Simulation summary

Crystal & Case & Theory & Remark & Result \\
\hline
Mo(110)-(2×1) with 0.5 ML of O in threefold hollow sites & Cl atom (bonded to 3 Mo of the surface) of reacted TaCl5 (split into Cl4Ta (on Mo and O) and Cl (on Mo)), coverage 0.89 × 10¹⁴ cm⁻² & PBEsol ΔSCF on r2SCAN+rVV10 geometries & its lab check passed, but had no case like this; other products may be lower & Cl 2p3/2 core-electron binding energy (CEBE) from E$_F$ on a scale anchored to one measured line 199.01 eV \\
hydroxylated α-Al$_2$O$_3$(0001) termination with 15.3 μ-OH/nm² & Cl atom (bonded to Al; accepting 2 H bonds from O) of intact adsorbed AlCl, coverage 0.73 × 10¹⁴ cm⁻² & HSE06 ΔSCF on r2SCAN+rVV10 geometries & its lab check passed, but had no case like this; partly dissociated, with a bond stretched by over 18% & Cl 2p3/2 XPS binding energy referred to the vacuum level of the surface before adsorption and calibrated to a single measured peak 201.49 eV \\